DFT results

LiBaGaP2 (I-4m2) by r2SCAN → effective mass of electrons 0.32 m_e
SrCaSnPbO6 (I-4, #82) by PBEsol → effective mass of electrons 0.25 m_e
MgZnSe2 (R3m) by PBEsol+D3(BJ) → effective mass of electrons 0.13 m_e
In2Ga3AlAsP5 (Cm, #8) by rSCAN → effective mass of electrons 0.21 m_e
RhTaO4 (I41md, #109) by PBE (remark: doubtful) → effective mass of electrons 3.98 m_e
BaPbS2O6 (P21/m, #11) by optB88-vdW → effective mass of electrons 1.31 m_e
Hf2SiGeO8 (Cmmm) by r2SCAN → effective mass of electrons 0.44 m_e
Y3ScGaInN6 (Cm, #8) by TPSS → effective mass of electrons 0.30 m_e
YLuSi2O7 (C2) by PBEsol → effective mass of electrons 0.49 m_e
Mo3S4SeTe (Cm, #8) by PBEsol → effective mass of electrons 0.64 m_e
BiSbSe2Te (R3m, #160), ultrathin sheet, 1 layer by rVV10 → effective mass of electrons 0.09 m_e
Al6As2PSb3 (Cm, #8) by PBEsol → effective mass of electrons 0.11 m_e
NaLiTaNbO6 (R3, #146) by PBEsol → effective mass of electrons 1.15 m_e
SnGeSe2 (P21/m, #11), ultrathin sheet, 1 layer by rev-vdW-DF2 → effective mass of electrons 0.24 m_e
AuGaGeTe4 (I-4, #82) by PBE (remark: doubtful: the gap is so narrow that the bands may be inverted) → effective mass of electrons 0.03 m_e
In3Ga2P5 (Imm2, #44) by PBE → effective mass of electrons 0.06 m_e
magnesium hafnate (C2/m, #12) by PBE (remark: doubtful) → effective mass of electrons 0.50 m_e
BaPbZr2O6 (P4/mmm) by revPBE → effective mass of electrons 0.73 m_e
CsK3Ag4O4 (Imm2, #44) by AM05 → effective mass of electrons 0.54 m_e
SnGe2O6 (C2, #5) by PBE → effective mass of electrons 0.49 m_e
AuAlSe2 (Pmn21, #31) by PBE+D3(BJ) → effective mass of electrons 0.42 m_e
Si3H (P-3m1, #164) by GLLB-SC (remark: doubtful: the k-points may have missed a band edge, or a crossing of bands) → effective mass of electrons 0.34 m_e
Sn3SiO8 (C2) by r2SCAN → effective mass of electrons 0.31 m_e
TiSnSi2O8 (Pm, #6) by PBEsol → effective mass of electrons 0.94 m_e